DFT results

Formula, Space group, Functional, Computed Eg [eV]
ordered Ga0.5Al0.5Sb, "P6_3mc, No. 186", HSE06+D3(BJ), 0.00